Calculated properties

Q: What does PBE0 give for a nearest-neighbor C(O)–N(O) pair in α-quartz SiO₂ (space group P3₂21, #154)?
A: The association energy for C(O)• + N(O)× → (C(O)-N(O))• (energy cost of separating the pair) is 4.43 eV and the association energy for C(O)× + N(O)× → (C(O)-N(O))× (energy cost of separating the pair) is 2.64 eV.

Q: What does r²SCAN give for the (111̄) surface plane of Mg₂PdF₈ (space group C2/m, #12) (F-terminated, with F beneath)?
A: The surface formation energy is 0.40 J m⁻².